Calculations on CaPdAuAg [I-4m2, #119] with r2SCAN+SOC yield a formation energy of -0.49 eV per atom.
With r2SCAN, we obtain for ordered Mg0.4Zn0.6S [Imm2, #44] a formation energy of -1.25 eV per atom.
Calculations on Rb3K3OSe2 [Fmm2, #42] with SevenNet-0 (machine-learned potential) yield a formation energy of -1.00 eV per atom.
With r2SCAN+SOC, we obtain for Sn4SSe2Te [C2/m, #12] a formation energy of -0.34 eV per atom.
Calculations on TiP2S6 [R3, #146] with r2SCAN+D3(BJ)-ATM yield a formation energy of -0.76 eV per atom.
Calculations on Sn3SiGe4 [Amm2] with r2SCAN+rVV10+SOC yield a formation energy of 0.10 eV per atom.
Calculations on BaLu2ZnSe5 [I4/mcm, #140] with HSE06 yield a formation energy of -1.74 eV per atom.
Calculations on RuRhPt2 [P4/mmm, #123] with r2SCAN yield a formation energy of 0.04 eV per atom.
Calculations on BaB2ZrO6 [R-3, #148] with WC (remark: doubtful: it includes the strain energy of another functional's geometry) yield a formation energy of -3.00 eV per atom.
Calculations on Nb3SeO8 [C2/m, #12] with MS-PBEl (remark: doubtful: it includes the strain energy of another functional's geometry) yield a formation energy of -1.71 eV per atom.
Calculations on Ca3PtO4 [I4/mmm, #139] with HSE06 (remark: doubtful: two programs disagree under PBEsol) yield a formation energy of -2.29 eV per atom.
Calculations on Li5InO4 [C2/m] with PBEsol yield a formation energy of -1.76 eV per atom.
Calculations on Cu3Al [Pmm2, #25] with HSE06 (remark: doubtful: it includes the strain energy of another functional's geometry) yield a formation energy of -0.15 eV per atom. In experiments on Cu3Al (phase not stated), the formation enthalpy is -16.8 kcal/mol (298 K).
With LDA, we obtain for InB3Sb4 [P-4m2, #115] (remark: doubtful: it includes the strain energy of another functional's geometry) a formation energy of 0.44 eV per atom.
With PET-MAD-S 1.6 (machine-learned potential), we obtain for W4Mo2C3Si3 [P3m1, #156] a formation energy of -0.11 eV per atom.
With LDA, we obtain for In2Al3P2As3 [R3m, #160] a formation energy of -0.38 eV per atom.
Calculations on Si2Ge3C [Imm2, #44] with SevenNet-l3i5 (machine-learned potential) (remark: doubtful: it relaxed to a cell whose proportions differ from the given one's by over 8%) yield a formation energy of 0.33 eV per atom.
Calculations on CsGeH3 [R3m, #160] with PET-OMAD-S (machine-learned potential) yield a formation energy of -0.18 eV per atom.
With HSE06, we obtain for CdGaAsSe [R3m, #160] a formation energy of -0.57 eV per atom.
Calculations on Cr2IrAu5 [I4/mmm, #139] with r2SCAN+rVV10 yield a formation energy of 0.03 eV per atom.
Calculations on W2SnS3Se3 [Cm, #8] with LDA (remark: doubtful: it includes the strain energy of another functional's geometry) yield a formation energy of -0.46 eV per atom.
With SevenNet-l3i5 (machine-learned potential), we obtain for ordered Ga0.2Al0.8N [I4/m, #87] a formation energy of -1.01 eV per atom.
Calculations on RbAlSi [P63/mmc, #194] with PBEsol yield a formation energy of 0.01 eV per atom.
Calculations on Ge2PtS6 [C2/m] with r2SCAN-L (remark: doubtful: it includes the strain energy of another functional's geometry) yield a formation energy of -0.37 eV per atom.
Calculations on MnSi2 [Fm-3m, #225] with SCAN yield a formation energy of -0.02 eV per atom.
Calculations on NbIr2Cu [P4/mmm, #123] with OFR2 yield a formation energy of -0.37 eV per atom.
Calculations on SrHSBr [P63mc, #186] with r2SCAN yield a formation energy of -1.62 eV per atom.
With r2SCAN, we obtain for B6P [R-3m, #166] a formation energy of -0.33 eV per atom. Experiment gives it a formation enthalpy of -129.7 kJ/mol, or -0.19204 eV/atom (298 K, from white phosphorus; uncertainty up to 25 kcal/mol; assumed Debye temperature used, vapour equilibrium).
With SCAN+rVV10, we obtain for Tl2PdClBr3 [Amm2, #38] a formation energy of -0.89 eV per atom.
Calculations on CdIrNiPb [F-43m, #216] with SevenNet-0 (machine-learned potential) yield a formation energy of 0.19 eV per atom.
With HSE06, we obtain for LiAgSe [P63/mmc] a formation energy of -0.66 eV per atom.
With SCAN+rVV10, we obtain for BeCu2SnTe4 [I-4] a formation energy of -0.19 eV per atom.